rhombohedral indium gallium zinc oxide in R3m, Be_Ga, ordered approximant, +1 charged defect, excl. free-carrier scattering, directional avg. / HSE06 (partly with r2SCAN force constants) + T-matrix and Boltzmann transport (remark: the same calculation in r2SCAN missed its lab check on dopants that give free carriers; the defect's scattering is probably a little low; the real, disordered material conducts heat much less well) / defect concentration for a 10% reduction in lattice thermal conductivity at room temperature 2.4e+19 cm⁻³ / defect concentration for a 50% reduction in lattice thermal conductivity at room temperature 5.9e+20 cm⁻³
β-silicon nitride in P63/m, substitutional vanadium on the silicon site, +1 charge state, excluding phonon scattering by free carriers, isotropic average / r2SCAN + T-matrix and Boltzmann transport (remark: this method missed its lab check on dopants that give free carriers; the defect's scattering is probably a little low; this method makes the pure crystal's conductivity far too high; a defect's relative effect may be much too large) / defect concentration for a 10% reduction in lattice thermal conductivity at room temperature 1.1e+19 cm⁻³ / defect concentration for a 50% reduction in lattice thermal conductivity at room temperature 1.7e+20 cm⁻³
β-gallium oxide, Cr_Ga, octahedral Ga site, charge state +1, 2 unpaired electrons, no free-carrier scattering, direction-averaged / r2SCAN + T-matrix and Boltzmann transport (remark: this method missed its lab check on dopants that give free carriers; the defect's scattering is probably a little low; leaves out scattering by the defect's spin or reorientation; the change in the bonds probably reaches beyond the atoms calculated) / defect concentration for a 10% reduction in lattice thermal conductivity at room temperature 9.7e+19 cm⁻³